Task: estimate the vdW-DF3-opt2 result for Ti2Nb2C3Cl2 (No. 164).
Answer: E_exf 19.6 meV/Å²

Q: What does vdW-DF-cx give for 3R-Ta2CS2 (R-3m)?
A: The E_exf is 25.4 meV/Å².

Task: estimate the vdW-DF-cx result for ScAsO3 (R-3).
Answer: E_exf 13.1 meV/Å²

Q: What does r²SCAN+rVV10 give for MoO3-II (P21/m) (orbitals: Mo O)?
A: The E_exf is 25.2 meV/Å², the proportion of molybdenum s states at the top of the valence band of a free-standing single layer is 0.00 %, the Mo d character at the valence band maximum of the free-standing monolayer is 1 %, the proportion of oxygen s states at the top of the valence band of a free-standing single layer is 0.00 %, the O p-orbital character of the VBM in the freestanding monolayer is 99 % and the Mo s-projected share of the lowest unoccupied states of the isolated monolayer is 0.00 %.

Q: What does r²SCAN+D4 give for HfSiTe (No. 129)?
A: The E_exf is 20.2 meV/Å².

Task: estimate the r²SCAN+rVV10 result for TiSnGe2Se6 (R3).
Answer: E_exf 18.0 meV/Å²

Task: estimate the r²SCAN+rVV10 result for molybdenite (MoS2) (No. 194).
Answer: E_exf 22.8 meV/Å²